First-principles data

Compound	Space group	Method	Formation energy [eV per atom]
Y2Rh3Ir3B	R3m	r2SCAN	-0.74
Ag$_3$Mg$_3$EuBa$_2$	#38	PBE	-0.24